Al$_{2}$O$_{3}$/SiO$_{2}$/Si(001), mean line of the regular O atoms inside the amorphous SiO2 on the channel's upper face in a stack / PBEsol ΔSCF on HSE06 geometries (remark: one small model of the interface) / O 1s core-level binding energy referenced to the Si VBM, calibrated against one measured line: 532.70 eV
isolated P⁰–Co⁰ atom pair, lowest state found, V(r)/(Z_1Z_2e²/4πε_0r) / scalar-relativistic r2SCAN (remark: not checked against measurements) / screening function of the repulsive pair potential at 0.2 Å: 0.265 / screening function of the repulsive pair potential at 0.25 Å: 0.210 / screening function of the repulsive pair potential at 0.3 Å: 0.165 / screening function of the repulsive pair potential at 0.35 Å: 0.130 / screening function of the repulsive pair potential at 0.4 Å: 0.104 / screening function of the repulsive pair potential at 0.45 Å: 0.0836